{"formula": "Ti-Co-Rh-In compound Ti₂Co₃RhIn₂", "sg": "P4/nmm", "case": "element: Co, hole: whole", "xc": "r²SCAN, with a whole hole", "remark": "may be 1 to 2 eV off in a magnet with no gap", "first inflection point of the Co K-edge with a full core hole [eV]": 7716.4, "Co K-edge first-peak energy with a full core hole [eV]": 7731.6, "Co K-edge XANES main peak position with a full core hole [eV]": 7731.6}